compound, space group, functional, remark, "energy of mixing ΔE_mix (reference states: AlBN2 and ScBN2, both in space group Pmc21) [meV/atom]"
ScAlB2N4, Pm, MACE-MPA-0 (machine-learned potential), doubtful: the cell and its end members may not have kept one structure, 47.10